| crystal | system | theory | remark | result |
|---|---|---|---|---|
| CH3I adsorbed on Al/Cu-terminated θ-CuAl2(101) | - | rev-vdW-DF2 | - | C-H bond length within the adsorbate 1.09 Å; C-I bond length within the adsorbate 2.19 Å |
| Rh(CH<sub>2</sub>CHCH<sub>2</sub>)<sub>3</sub> adsorbate on Rh(111) | - | rev-vdW-DF2 | - | C-H bond length within the adsorbate 1.24 Å |
| SiH3CH3 adsorbed on Si-terminated CoSi2(111) precovered with 2.7 Me-amd per nm² | 1.49 nm² cell, Me-amd: N,N'-dimethylacetamidinate | rev-vdW-DF2 | the layer rearranges into a lower form than its reference; the layer has a lower arrangement that the search missed | C-H bond length within the adsorbate 1.10 Å; C-Si bond length within the adsorbate 1.88 Å; longest Si-H bond length within the adsorbate 1.50 Å |
| Ru(acac)3 adsorbed on Ru(0001) precovered with 3.1 C2H5 per nm² | 1.59 nm² cell, acac: acetylacetonate | rev-vdW-DF2 | - | C-H bond length within the adsorbate 1.15 Å |